formula	system	method	remark	result
a-In–Ga–Zn–O with cation ratio In:Ga:Zn = 2:1:2	metal with a share of the trapped electrons at interstitial H (charge -1; with two electrons trapped on metals)	LAK ΔSCF on r²SCAN geometries	not checked against measurements; a learned potential made the glass; some sites may ionize in a larger cell; most sites include a lasting rearrangement of the glass; most sites are probably less stable than at charge +1	scatter (1σ) of the core-level Ga 2p binding-energy shift (over 4 sites where that is Ga) 0.28 eV
a-In–Ga–Zn–O with cation ratio In:Ga:Zn = 2:1:1	nearest metal to an H on metal at an O vacancy holding one H (charge +1)	r²SCAN ΔSCF	not checked against measurements; a learned potential made the glass	scatter (1σ) of the core-level Ga 2p binding-energy shift (over 8 sites where that is Ga) 0.24 eV
amorphous Ga-Zn-O with Ga:Zn = 1:2	metal atom (of those within 4 Å) whose 1s level changes most at an O vacancy (charge +2)	HSE06 ΔSCF on r²SCAN geometries	not checked against measurements; a learned potential made the glass; some sites include a lasting rearrangement of the glass	scatter (1σ) of the core-level Ga 2p binding-energy shift (over 6 sites where that is Ga) 0.52 eV
amorphous Ga-Zn-O with Ga:Zn = 1:1	metal atom (of those within 4 Å) whose 1s level changes most at an O vacancy (charge +2)	HSE06 ΔSCF on r²SCAN geometries	not checked against measurements; a learned potential made the glass; some sites include a lasting rearrangement of the glass	scatter (1σ) of the core-level Ga 2p binding-energy shift (over 9 sites where that is Ga) 0.29 eV
amorphous In-Ga-Zn oxide (In:Ga:Zn = 2:1:3)	metal with a share of the trapped electrons at interstitial H (charge -1; with two electrons trapped on metals)	r²SCAN ΔSCF	not checked against measurements; a learned potential made the glass; some sites may ionize in a larger cell; most sites include a lasting rearrangement of the glass; most sites are probably less stable than at charge +1	scatter (1σ) of the core-level Ga 2p binding-energy shift (over 5 sites where that is Ga) 0.18 eV
a-In–Ga–Zn–O with cation ratio In:Ga:Zn = 2:3:1	nearest metal to an H on metal at an O vacancy holding two H (charge +2)	r²SCAN ΔSCF	not checked against measurements; a learned potential made the glass; some sites include a lasting rearrangement of the glass	scatter (1σ) of the core-level Ga 2p binding-energy shift (over 8 sites where that is Ga) 0.26 eV